When MnPd2Al (P4/mmm) is calculated with vdW-DF2 (remark: not the ground state), the density of states within about 0.2 eV of the Fermi level is 0.586 states/eV per atom, the mean Fermi velocity is 3.207 10⁵ m/s, the spin polarisation near the Fermi level is -61.19 % and the largest spin moment on one atom is 3.656 μB. Experiment gives MnPd2Al (phase not stated) an ordered moment of 4.4 μB (for Mn, disordered, neutron diffraction).
We ran DFT (PBEsol) on Ta3WC4 (Pm-3m) and found that its density of states within about 0.2 eV of the Fermi level is 0.345 states/eV per atom.
We ran r2SCAN meta-GGA on InSe (Pm-3m) (on the lattice of InTe) and found that its density of states within about 0.2 eV of the Fermi level is 0.595 states/eV per atom and its mean Fermi velocity is 5.776 10⁵ m/s.
We ran WC on AlB2-type HfB2 (P6/mmm) (+3% uniaxial strain along [0001], other dimensions held) and found that its density of states within about 0.2 eV of the Fermi level is 0.102 states/eV per atom.
When hcp Ru (P63/mmc) is calculated with DFT-LDA, the density of states within about 0.2 eV of the Fermi level is 0.741 states/eV per atom and the mean Fermi velocity is 7.212 10⁵ m/s.
When Sc3Pt4Zn2 (C2/m) is calculated with DFT-LDA, the density of states within about 0.2 eV of the Fermi level is 0.447 states/eV per atom.
We ran HISS on alpha-WB and found that its density of states within about 0.2 eV of the Fermi level is 0.228 states/eV per atom.
When SnSi5C2 (Pmm2) ([010], [100] shear strain component = +3.6%) is calculated with vdW-DF-cx, the density of states within about 0.2 eV of the Fermi level is 0.290 states/eV per atom, the energy relative to the unstrained cell is 3.535 meV/atom and the shear stress is 2.100 GPa.
When Pt5PbP (P4/mmm) is calculated with WC, the density of states within about 0.2 eV of the Fermi level is 0.350 states/eV per atom.
We ran DFT (PBEsol) on Cu6Ge (R-3m) and found that its density of states within about 0.2 eV of the Fermi level is 0.289 states/eV per atom.
When CuAgIrBr6 (R3) (-2.4% equibiaxial strain in (0001)) is calculated with r²SCAN+D3(BJ), the density of states within about 0.2 eV of the Fermi level is 0.675 states/eV per atom, the spin polarisation near the Fermi level is -79.73 %, the largest spin moment on one atom is 0.394 μB, the energy relative to the unstrained cell is 7.766 meV/atom and the mean in-plane stress, positive in tension is -2.108 GPa.
We ran optB86b-vdW on Au2InGa2 (P63/mmc) (+3% uniaxial strain along [0001]) and found that its density of states within about 0.2 eV of the Fermi level is 0.342 states/eV per atom and its uniaxial stress, positive in tension is 3.134 GPa.
When MnCo2Si (Fm-3m) (fixed MnRh2Si cell) is calculated with OFR2, the density of states within about 0.2 eV of the Fermi level is 0.409 states/eV per atom, the mean Fermi velocity is 4.238 10⁵ m/s, the spin polarisation near the Fermi level is 81.96 % and the largest spin moment on one atom is 3.261 μB. As measured, unstrained MnCo2Si (L21, Fm-3m) has an ordered moment of 3.6 μB (for Mn).
When Ag2Au5 (R-3m) is calculated with HISS+SOC, the density of states within about 0.2 eV of the Fermi level is 0.231 states/eV per atom.
We ran DFT (PBEsol) on Ba2CaTcO6 (I4/m) and found that its density of states within about 0.2 eV of the Fermi level is 0.506 states/eV per atom.
We ran DFT (PBEsol) on Y6CoBiSb (P-6) (+3% biaxial strain in the (10-10) plane, other dimensions held) (remark: doubtful: the average over energy may be far from the value at the Fermi level itself, and can even change the other way) and found that its density of states within about 0.2 eV of the Fermi level is 1.321 states/eV per atom.
When LuLiSn2 (P4/nmm) (fixed LuZnSn2 cell) is calculated with HSE06 hybrid DFT, the density of states within about 0.2 eV of the Fermi level is 0.429 states/eV per atom.
When YScAu2Si2 (P3m1) (under an applied pressure of 4 GPa) is calculated with WC, the density of states within about 0.2 eV of the Fermi level is 0.444 states/eV per atom.
When Rh5Ni2 (I4/mmm) (under an applied pressure of 2 GPa) is calculated with optPBE-vdW, the density of states within about 0.2 eV of the Fermi level is 1.573 states/eV per atom and the largest spin moment on one atom is 0.006 μB.
We ran SOGGA on HfCo2NiSi5 (P3m1) (+1.6% uniaxial deformation along [0001]) and found that its density of states within about 0.2 eV of the Fermi level is 0.384 states/eV per atom, its energy relative to the unstrained cell is 1.642 meV/atom and its uniaxial stress, positive in tension is 2.774 GPa.
We ran DFT (PBEsol) on MnGaAl3 (Imma) and found that its density of states within about 0.2 eV of the Fermi level is 0.430 states/eV per atom, its spin polarisation near the Fermi level is -2.53 % and its largest spin moment on one atom is 0.651 μB.
When TiAu4 (I4/m) is calculated with AM05, the density of states within about 0.2 eV of the Fermi level is 0.708 states/eV per atom.
We ran TM on Ba4Rh2AuZn (P-6m2) and found that its density of states within about 0.2 eV of the Fermi level is 0.854 states/eV per atom.
We ran DFT (PBEsol) on Cr2Ru (Fd-3m) (under an applied pressure of 4.5 GPa) and found that its density of states within about 0.2 eV of the Fermi level is 0.748 states/eV per atom.